First-principles data

With r2SCAN, we obtain for the manganese iron gallium germanide Mn₂Fe₂GaGe [P3m1] an atomic volume of 12.9 A^3/atom.

With r2SCAN, we obtain for the gold tin carbide Au₇Sn₂C [P3̄1m] an atomic volume of 18.9 A^3/atom.

Calculations on the magnesium mercury telluride MgHg₇Te₈ [R3m] with r2SCAN+rVV10 yield an atomic volume of 34.6 A^3/atom.

With r2SCAN+rVV10, we obtain for IrV2O7 [I4/mcm] an atomic volume of 11.9 A^3/atom.

With r2SCAN, we obtain for Ag₉Bi₂₀CrCs₄₀Na₁₀ [P1̄] an atomic volume of 47.1 A^3/atom.

Calculations on the lanthanum iron silicide LaFe₄Si₂ [I4/mcm] with r2SCAN yield an atomic volume of 15.0 A^3/atom.

Calculations on the tungsten boride WB₆ [P6₃/mmc] with r2SCAN yield an atomic volume of 7.9 A^3/atom.

Calculations on the gallium tin sulfide GaSn₃S₇ [P1̄] (non-spin-polarized) with r2SCAN+rVV10 yield an atomic volume of 22.7 A^3/atom.